According to optB88-vdW//rev-vdW-DF2, the reaction Ir(EtCp)(cod)* → Ir(cyclo[CCH2CH2CHCHCH2CH2CH])(EtCp)* + H* on Ir(211) precovered with 1.1 (EtCp) per nm² (1.82 nm² cell, cod: 1,5-cyclooctadiene) (remark: the same calculation in rev-vdW-DF2 missed its lab check on clean surfaces' barriers; the barrier may be far too high, as the path may not begin at the reactant's lowest pose; the layer rearranges into a higher form than its reference, and a lower one may exist; the search may have missed a lower arrangement of the layer; the clean surface was searched harder than the layer) has a ΔE<sub>a</sub>,app (covered − clean), with gas-phase reference states of 1.15 eV. At the r²SCAN+rVV10//rev-vdW-DF2 level, the conversion of adsorbed N<sub>2</sub>H<sub>4</sub> to adsorbed NH<sub>2</sub>NH plus adsorbed hydrogen on Rh(111) covered beforehand by 1.3 hfac per nm² (1.57 nm² cell, hfac: hexafluoroacetylacetonate) (remark: the same calculation in rev-vdW-DF2 missed its lab check on clean surfaces' barriers; the slab's lower magnetic state isn't used; the clean surface's cell may differ in width) shows a ΔE<sub>a</sub>,app (covered − clean), with gas-phase reference states of -0.34 eV. At the rev-vdW-DF2 level, the bond-breaking step SiH(CH<sub>3</sub>)<sub>3</sub>* → Si(CH<sub>3</sub>)<sub>3</sub>* + H* on oxygen-precovered molybdenum (110), 10.7 O nm⁻² (1.12 nm² surface supercell) (remark: this method missed its lab check on clean surfaces' barriers; the layer has a lower arrangement that the search missed; the barrier may be too high, as the path starts above the reactants' lowest state; the saddle has no imaginary mode on a rigid slab; the clean surface's value is doubtful; it binds differently on the clean surface) shows a ΔE<sub>a</sub>,app (covered − clean), with gas-phase reference states of -0.02 eV. At the r²SCAN+rVV10//rev-vdW-DF2 level, the reaction Ru(MeCp)2* + O* → Ru(cyclo[C(CH2)CHCHCHCH])(MeCp)* + OH* on Ru(0001) precovered with 7.5 O per nm² (1.59 nm² surface supercell) (remark: the same calculation in rev-vdW-DF2 missed its lab check on clean surfaces' barriers; the clean surface's cell may differ in width) shows a ΔE<sub>a</sub>,app (covered − clean), with gas-phase reference states of 0.98 eV. According to RPBE//rev-vdW-DF2, the decomposition of SiCl<sub>4</sub>* to SiCl<sub>3</sub>* + Cl* over silicon-terminated NiSi<sub>2</sub>(111) with preadsorbed nickel (15.6 atoms/nm²) (1.15 nm² surface supercell) (remark: DFT didn't follow the whole path; it binds differently on the clean surface) has a ΔE<sub>a</sub>,app (covered − clean), with gas-phase reference states of -0.71 eV. According to rev-vdW-DF2, the reaction Si2Cl6* → 2 SiCl3* on Si-terminated CoSi2(111) precovered with 0.7 iPr-dad per nm² (1.49 nm² cell, iPr-dad: 1,4-diisopropyl-1,4-diazabutadiene) (remark: this method missed its lab check on clean surfaces' barriers; only an estimate, as no saddle converged; the clean surface's cell may differ in width; the clean surface's value is doubtful) has a ΔE<sub>a</sub>,app (covered − clean), with gas-phase reference states of -0.61 eV. At the rev-vdW-DF2 level, Si<sub>2</sub>H<sub>6</sub>(ads) → SiH<sub>3</sub>SiH<sub>2</sub>(ads) + H(ads) on Si-terminated tetragonal MoSi<sub>2</sub>(112), C<sub>6</sub>H<sub>6</sub>-precovered at 1.8 nm⁻² (1.65 nm² surface supercell) (remark: this method missed its lab check on clean surfaces' barriers; DFT didn't follow the whole path; the clean surface's cell may differ in width; it binds differently on the clean surface) shows a ΔE<sub>a</sub>,app (covered − clean), with gas-phase reference states of -0.17 eV. According to r²SCAN+rVV10//rev-vdW-DF2, the reaction NiCp(NO)* → Ni(Cp)* + NO* on Ni/Si-terminated NiSi(111) precovered with 7.8 Ni per nm² (1.16 nm² surface supercell) (remark: the same calculation in rev-vdW-DF2 missed its lab check on clean surfaces' barriers; it binds differently on the clean surface) has a ΔE<sub>a</sub>,app (covered − clean), with gas-phase reference states of -0.37 eV.